Calculated properties

| Crystal | System | Method | Remark | min E_seg vs. interstitial solute in bulk Si (E_seg < 0: segregation favored) [eV] |
|---|---|---|---|---|
| interstitial Cu at the Σ5 (001) twist grain boundary in diamond-cubic Si | charge state +1, single solute atom in a 1.48 nm² boundary cell | DD-PBE0 | not checked against measurements; no finite-size charge correction | -0.63 |